| Formula | Symmetry | Theory | Remark | Total energy with respect to the Pbca structure [meV per atom] |
|---|---|---|---|---|
| LaTaO4 | Cmc21 | B3LYP | doubtful: it includes the strain energy of another functional's geometry | -8.110 |
| tetragonal AuSi₂ | I4/mmm, #139 | TM | doubtful: it includes the strain energy of another functional's geometry | 328.5 |